Crystal & Space group & Case & Functional & Remark & Formation energy E_f [eV] \\
\hline
ordered Mg1.5Cd0.5SnO4 & Imm2 & neutral V_O (next to 1 Cd, 1 Mg and 2 Sn), 28-atom cell, chemical potentials of the pure elements & LAK & doubtful: it includes the strain energy of another functional's geometry & 4.32 \\
Pt2AgSe4 & P2/m & neutral Pt vacancy (site 2 of 3), 28-atom cell, from the pure elements & HSE06 hybrid DFT & doubtful: it includes the strain energy of another functional's geometry & 2.88 \\
AgC4NH3I & P-1 & neutral V_C (site 4 of 4), 60-atom cell, chemical potentials of the pure elements & SG4 & doubtful: it includes the strain energy of another functional's geometry & 3.11 \\
Al3Ga2RuSc3 & P31m & neutral V_Al, 27-atom cell, chemical potentials of the pure elements & HSE06 hybrid DFT & doubtful: it includes the strain energy of another functional's geometry & 2.88 \\
CuNbRh2 & P4/mmm & neutral V_Cu, 32-atom cell, chemical potentials of the pure elements & r2SCAN meta-GGA & - & 1.69 \\
Hf3N4Sr & P63/mmc & neutral Sr_i, 48-atom cell, chemical potentials of the pure elements & SevenNet-l3i5 (machine-learned potential) & - & 8.51 \\
HfNTi & P3m1 & neutral Ti_Hf, 27-atom cell, chemical potentials of the pure elements & DFT (PBEsol) & - & -0.16 \\
Pd5SeSn & P4/mmm & neutral V_Pd (12-fold site), 28-atom cell, chemical potentials of the pure elements & DFT (PBEsol) & - & 1.10 \\
CdS & R3m & neutral O_i, 40-atom supercell, S-rich conditions & HSE06 hybrid DFT & - & 0.37 \\
C3MoSi2 & P63mc & neutral Si_Mo, 48-atom cell, chemical potentials of the pure elements & DFT (PBEsol) & - & -0.42 \\
NbSn2S6 & - & neutral S-on-Sn antisite in a sheet, 27-atom cell, from the pure elements & DFT (PBEsol) & - & 2.37 \\
Ag4AuPd & C2/m & neutral Au_Pd, 36-atom cell, chemical potentials of the pure elements & HSE06 hybrid DFT & doubtful: it includes the strain energy of another functional's geometry & 0.40 \\
W2Mo2STe7 & P3m1 & neutral Te vacancy (site 5 of 7), 36-atom cell, from the pure elements & DFT (PBEsol) & doubtful: it includes the strain energy of another functional's geometry & 2.11 \\
Bi2Sb4SeTe8 & - & neutral Te_Bi (next to 2 Se and 4 Te) in a sheet, 30-atom cell, chemical potentials of the pure elements & r²SCAN+D3(BJ)-ATM & doubtful: it includes the strain energy of another functional's geometry & 1.47 \\
Pb7Se4Te3 & Immm & neutral H_i, 28-atom cell, chemical potentials of the pure elements & AM05 & doubtful: it includes the strain energy of another functional's geometry & 1.18 \\
Mg2Pb5S5Se2 & Cm & neutral S vacancy (site 3 of 5), 42-atom cell, from the pure elements & DFT (PBEsol) & doubtful: it relaxed to a cell whose proportions differ from the given one's by over 8% & 1.92 \\
NO3Zr8 & C2/m & neutral O_i, 36-atom cell, chemical potentials of the pure elements & HSE06 hybrid DFT & doubtful: it includes the strain energy of another functional's geometry & -4.65 \\
Al7P3As3Sb & Imm2 & neutral Al vacancy (site 3 of 7), 28-atom cell, from the pure elements & HSE06 hybrid DFT & doubtful: it includes the strain energy of another functional's geometry & 4.05 \\
B2Mn6Si & Immm & neutral V_B (10-fold site), 36-atom cell, chemical potentials of the pure elements & HSE06 hybrid DFT & doubtful: it includes the strain energy of another functional's geometry & -18.92 \\
H4KMgRb & I4mm & neutral V_Mg, 63-atom cell, chemical potentials of the pure elements & DFT (PBEsol) & - & 5.76 \\
La2OSn2Y2 & I4/mmm & neutral V_Sn, 35-atom cell, chemical potentials of the pure elements & DFT (PBEsol) & - & 3.46 \\
BCaCuN & P4/nmm & neutral V_Cu, 32-atom cell, chemical potentials of the pure elements & MS1 & doubtful: it includes the strain energy of another functional's geometry & 0.90 \\
WPt6Ag & P4/mmm & neutral Pt vacancy (next to 8 Pt and 4 W), 32-atom cell, from the pure elements & r2SCAN meta-GGA & - & 1.24 \\
InN7Sc5Y & R3m & neutral V_Sc (site 4 of 5), 42-atom cell, chemical potentials of the pure elements & DFT (PBEsol) & doubtful & 9.73 \\
InLa5Te4 & I4/m & neutral V_Te, 30-atom cell, chemical potentials of the pure elements & r²SCAN+D4 & - & 4.68 \\
TaW4 & I4/m & neutral W_Ta, 25-atom supercell, Ta-rich conditions & r²SCAN+SOC & doubtful: it includes the strain energy of another functional's geometry & 0.40 \\
BaPdSn3 & I4mm & neutral Pd_Sn (8-fold site), 25-atom cell, chemical potentials of the pure elements & r²SCAN+D3(BJ) & doubtful: it includes the strain energy of another functional's geometry & 0.70 \\
Bi5La8Si & I-4 & neutral V_Bi (site 1 of 2), 28-atom cell, chemical potentials of the pure elements & optPBE-vdW & doubtful: it includes the strain energy of another functional's geometry & 3.27 \\
AlCa4Cu3 & Pmm2 & neutral V_Al, 32-atom cell, chemical potentials of the pure elements & optB88-vdW & - & 0.82 \\
CHf3N5Zr3 & P3m1 & neutral V_N (site 5 of 5), 36-atom cell, chemical potentials of the pure elements & MS-B86bl & doubtful: it includes the strain energy of another functional's geometry & 2.78 \\
H3RbSi & P21/m & neutral V_H (site 1 of 2), 30-atom cell, chemical potentials of the pure elements & DFT (PBEsol) & - & 1.23 \\
In6Ga2Se7S & P3m1 & neutral S-on-Ga antisite (next to 1 In and 3 S), 48-atom cell, from the pure elements & DFT-LDA & doubtful: it includes the strain energy of another functional's geometry & 1.47 \\